When intermetallic TiNiAuAl in No. 216 is calculated with r2SCAN meta-GGA, the compression modulus is 165 GPa.